Simulation summary

crystal; space group; method; C_abs/V of a small sphere in water (400–700 nm) [μm²/μm³]; C_abs/V of a small sphere in water (700–1350 nm) [μm²/μm³]
DyCuAl; P-62m; r²SCAN; 16; 5.5
CaY5N6; C2/m; r²SCAN; 13; 16
Sr2IrZn3Ge4; P-4m2; r²SCAN; 20; 5.7
HfZrAu4; P4/mmm; r²SCAN; 12; 5.4